DFT results

With PBEsol, we obtain for zinc blende GaN with Hf on 18.8% of the cation sites and compensating vacancies on 6.25% of the cation sites (stress-free, one quasi-random Ga36Hf9N48 cell) (remark: not checked against measurements) a lattice constant a of 4.570 Å.
With DD-PBE0, we obtain for one added water molecule (whole or as two hydroxyls) in amorphous In-Ga oxide (In:Ga = 3:1) (at a site beside a void where it rests at charge 0 as two hydroxyls, with O bonded to Ga at 2.17 Å, In at 2.21 Å, In at 2.29 Å, and O bonded to In at 2.16 Å, In at 2.19 Å, In at 2.35 Å, Fermi level at the conduction band minimum, against water vapour) (remark: a learned potential made the glass; not checked against measurements, and a related check on crystals missed; without dispersion; one site in one model) a formation energy (charge 0) of -1.47 eV.
Calculations on interstitial O in amorphous In-Ga-Zn oxide (In:Ga:Zn = 3:1:1) (at a site where it rests at charge 0 as a peroxide ion, with O bonded to In at 2.26 Å, In at 2.29 Å, In at 2.31 Å, and O bonded to In at 2.27 Å, In at 2.28 Å, Fermi level at the conduction band minimum, against ½O2) with DD-PBE0 (remark: a learned potential made the glass; not checked against measurements, and a related check on crystals missed; one site in one model) yield a formation energy (charge 0) of 0.50 eV and a formation energy (charge -2) of -0.52 eV.
With r2SCAN ΔSCF on r2SCAN+rVV10 geometries, we obtain for a C atom (in C8H10O2Ru; bonded to 2 H, C and Ru; one of 2 alike) of the adsorbed product of the step Ru(dmbd)(CO)3 → Ru(dmbd)(CO)2* + CO (dmbd = 2,3-dimethylbutadiene) on β-Si₃N₄(0001) (6.0 NH₂/nm², 6.0 NH/nm²) (surface coverage 0.67 nm⁻²) (remark: not checked against measurements; the product may have lower forms) a core-level C 1s binding-energy shift (relative to C bonded to 2 H, C and Ru in gaseous Ru(dmbd)(CO)3) of -2.07 eV, an initial-state part of the C 1s shift (relative to C bonded to 2 H, C and Ru in gaseous Ru(dmbd)(CO)3) of -1.20 eV and a final-state (screening) part of the C 1s shift (relative to C bonded to 2 H, C and Ru in gaseous Ru(dmbd)(CO)3) of -0.87 eV.
With LAK on r2SCAN geometries, we obtain for a Ga atom (bonded to 4 O; 3.23 Å from the defect) at interstitial H (charge -1; as H on metal; nearest metals Ga at 1.6 Å, Ga at 2.2 Å, Ga at 3.2 Å, Ga at 3.3 Å and In at 3.4 Å) in a-In–Ga–Zn–O with cation ratio In:Ga:Zn = 1:4:1 (remark: such values missed their lab check; a learned potential made the glass; usually not the lowest form at this charge; includes a lasting rearrangement of the glass) a quadrupole coupling C_Q of ⁷¹Ga of 19.2 MHz.
Calculations on Na diffusion by exchange with a vacancy in WSi₂ (space group I4/mmm) (occupying the Si lattice site, associated with a missing Si atom) with PBEsol on r2SCAN geometries (remark: the same calculation in r2SCAN missed its lab check; may not be converged with the cell's size) yield an activation energy of diffusion at a fixed vacancy concentration of 0.96 eV.
With r2SCAN+rVV10, we obtain for HfCl4 adsorbed on a full inhibitor layer of CF3COOH (bound by CF3COOH → C2O2F3* + ½ H2; 6.1 per nm²), less one molecule per cell, on bare Cu(111) (1.48 nm² cell) (remark: not checked against measurements; it binds more strongly between the inhibitors) a molecular adsorption energy (negative if bound) of -0.70 eV.
Calculations on a Se atom (bonded to 2 Ni and 2 Al of the surface) of reacted H2Se (split into Se (on Al and Ni) and 2 × H (on Ni)) on bare NiAl(110) (coverage 1.08 per nm²) with PBEsol ΔSCF on r2SCAN+rVV10 geometries (remark: its lab check passed, but had no case like this; its calibration, in a metal, may not carry over; other products may be lower) yield a core-level Se 3d5/2 binding energy (from the Fermi level, calibrated to one measured line) of 53.92 eV.